First-principles data

Compound  System  Theory  Remark  Result
hydroxylated wurtzite ZnO(0001), with 5.6 bridging OH per nm²  C atom (in C4H10AlO; bonded to 3 H and C; one of 2 alike) of the adsorbed product of the step O-H* + AlMe2(OiPr) → O-AlMe(OiPr)* + CH4, coverage 0.92 per nm²  r2SCAN ΔSCF on r2SCAN+rVV10 geometries  its lab check passed, but had no case like this; the slab has an unscreened polarization field; the slab's own field lowers the top's lines by roughly 0.2 eV against the substrate's; the product may have lower forms  core-level C 1s binding energy (from the vacuum level of the adsorbate-free surface, calibrated to one measured line) 288.33 eV
pristine Si₀.₅Ge₀.₅(100) with buckled dimers in a p(2×2) arrangement  C atom (bonded to 3 H and N; one of 2 alike) of intact adsorbed SiMe3(NMe2), adsorbed at an areal density of 0.82/nm²  HSE06 ΔSCF on r2SCAN+rVV10 geometries  its lab check passed, but had no case like this; one random arrangement of the alloy  core-level C 1s binding energy (from the vacuum level of the adsorbate-free surface, calibrated to one measured line) 291.03 eV
amorphous HfO2 with 6.7 OH per nm²  C atom (bonded to 3 H and C; one of 2 alike) of intact adsorbed SiH3(NEt2), coverage 0.84 per nm²  HSE06 ΔSCF on r2SCAN+rVV10 geometries  its lab check passed, but had no case like this; one small patch, and a learned potential made the glass  core-level C 1s binding energy (from the vacuum level of the adsorbate-free surface, calibrated to one measured line) 289.47 eV
bare Ir(111) surface  C atom (in a molecule with no bond to the surface; bonded to 3 H and C; one of 4 alike) of intact adsorbed SiH3(NiPr2), adsorbed at an areal density of 0.98/nm²  RPBE ΔSCF on r2SCAN+rVV10 geometries  its lab check passed, but had no case like this; at best metastable, as a reacted form is lower  core-level C 1s binding energy (from the Fermi level, calibrated to one measured line) 283.58 eV
α-cristobalite SiO2(101) with 4.9 single silanols per nm²  C atom (in C4H10GaO3; bonded to 2 H, C and Ga) of the adsorbed product of the step O-GaEt2* + O3 → O-GaEt(OOOEt)* (earlier: GaEt3 binds at O-H and loses Et as C2H6), coverage 0.61 per nm²  r2SCAN ΔSCF on r2SCAN+rVV10 geometries  its lab check passed, but had no case like this; the product may have lower forms  core-level C 1s binding energy (from the vacuum level of the adsorbate-free surface, calibrated to one measured line) 289.83 eV
am-Al₂O₃ with a surface OH concentration of 7.2 per nm²  C atom (bonded to 2 H, N and C; one of 6 alike) of intact adsorbed Ta(NtBu)(NEt2)3, adsorbed at an areal density of 0.45/nm²  HSE06 ΔSCF on r2SCAN+rVV10 geometries  its lab check passed, but had no case like this; one small patch, and a learned potential made the glass; the surface is metastable, as it has a lower form; at best metastable, as a reacted form is lower  core-level C 1s binding energy (from the vacuum level of the adsorbate-free surface, calibrated to one measured line) 290.02 eV
bare zinc-blende ZnS(110)  C atom (bonded to H and 2 C; one of 5 alike) of intact adsorbed aniline, coverage 0.82 per nm²  r2SCAN ΔSCF on r2SCAN+rVV10 geometries  its lab check passed, but had no case like this  core-level C 1s binding energy (from the vacuum level of the adsorbate-free surface, calibrated to one measured line) 290.14 eV
bare Ge(100) p(2×2) surface with tilted dimers  C atom (in C2H6N; bonded to 3 H and N; one of 2 alike) of the adsorbed product of the step Zr(NMe2)4 → Zr(NMe2)3* + NMe2*, adsorbed at an areal density of 0.78/nm²  r2SCAN ΔSCF on r2SCAN+rVV10 geometries  its lab check passed, but had no case like this; the product may have lower forms  core-level C 1s binding energy (from the vacuum level of the adsorbate-free surface, calibrated to one measured line) 290.03 eV
bare Mo(110)  C atom (bonded to H and 2 C, and to Mo of the surface; one of 2 alike) of intact adsorbed Ru(EtCp)2, coverage 0.89 per nm²  r2SCAN ΔSCF on r2SCAN+rVV10 geometries  its lab check passed, but had no case like this; partly dissociated, with a bond stretched by over 18%  core-level C 1s binding energy (from the Fermi level, calibrated to one measured line) 283.71 eV
Pt(111) with one fcc-bound O atom per four top-layer Pt atoms (2×2 periodicity)  C atom (in C8H10O2Ru; bonded to 3 H and C; one of 2 alike) of the adsorbed product of the step Ru(dmbd)(CO)3 → Ru(dmbd)(CO)2* + CO* (dmbd = 2,3-dimethylbutadiene), adsorbed at an areal density of 0.94/nm²  RPBE ΔSCF on r2SCAN+rVV10 geometries  its lab check passed, but had no case like this; the program warned about the relaxation's electronic state; the product may have lower forms  core-level C 1s binding energy (from the Fermi level, calibrated to one measured line) 284.51 eV
bare AlN(10-10)  C atom (in C6O5W; bonded to W, and to N of the surface) of reacted W(CO)6 (split into C6O5W (on Al and N) and O (on Al)), coverage 1.08 per nm²  r2SCAN ΔSCF on r2SCAN+rVV10 geometries  its lab check passed, but had no case like this; other products may be lower; less sure, as electrons probably drifted into a level that the hole pulls down  core-level C 1s binding energy (from the vacuum level of the adsorbate-free surface, calibrated to one measured line) 290.40 eV
clean bixbyite Y₂O₃(111) surface  C atom (in CH3O; bonded to 3 H and O) of reacted MeOH (split into CH3O (on Y) and H (on O)), adsorbed at an areal density of 0.52/nm²  r2SCAN ΔSCF on r2SCAN+rVV10 geometries  its lab check passed, but had no case like this; other products may be lower  core-level C 1s binding energy (from the vacuum level of the adsorbate-free surface, calibrated to one measured line) 291.29 eV
bare monoclinic ZrO2(-111)  C atom (bonded to 3 H and C) of intact adsorbed BuSH, coverage 0.75 per nm²  HSE06 ΔSCF on r2SCAN+rVV10 geometries  its lab check passed, but had no case like this; at best metastable, as a reacted form is lower  core-level C 1s binding energy (from the vacuum level of the adsorbate-free surface, calibrated to one measured line) 289.72 eV
bare W(110) surface  C atom (in C6H14N; bonded to 3 H and C; one of 4 alike) of the adsorbed product of the step SiH3(NiPr2) → SiH3* + NiPr2*, adsorbed at an areal density of 0.88/nm²  PBEsol ΔSCF on r2SCAN+rVV10 geometries  its lab check passed, but had no case like this; the product may have lower forms  core-level C 1s binding energy (from the Fermi level, calibrated to one measured line) 284.50 eV
Ru(0001), with a quarter layer of O in hcp hollows (2×2)  C atom (in C6H8Ru; bonded to 2 H and 2 C; one of 2 alike) of reacted (benzene)(1,3-cyclohexadiene)ruthenium (split into C6H8Ru (on O and Ru) and C6H6 (with no bond to the surface)), coverage 0.99 per nm²  RPBE ΔSCF on r2SCAN+rVV10 geometries  its lab check passed, but had no case like this; other products may be lower  core-level C 1s binding energy (from the Fermi level, calibrated to one measured line) 284.92 eV
Si(100)-(2×1) with two Cl atoms per dimer, one at each end  C atom (in C4H12O4Ti; bonded to 3 H and O; one of 4 alike) of reacted Ti(OMe)4 (turned into C4H12ClO4Ti (with Cl from the slab, on Si)), adsorbed at an areal density of 0.85/nm²  PBEsol ΔSCF on r2SCAN+rVV10 geometries  its lab check passed, but had no case like this; other products may be lower  core-level C 1s binding energy (from the vacuum level of the adsorbate-free surface, calibrated to one measured line) 291.76 eV